Calculated properties

According to PBEsol on HSE06 geometries, O on N's site next to S on N's site in BN (F-43m) (charge +1, spin 1/2, about Cs symmetry, nucleus: B with 3 N at 1.53 to 1.54 Å and 1 S at 1.79 Å, 2.95 Å from the atom with the most spin, mean of 2 alike) (remark: this charge is never the stable one) has a ¹¹B isotropic HFCC of 4.07 MHz, a b(¹¹B) (A∥ = a + 2b) of 1.52 MHz, a nuclear quadrupole coupling constant of ¹¹B of 0.88 MHz and a net spin within the atom's Voronoi cell of 0.018 electrons.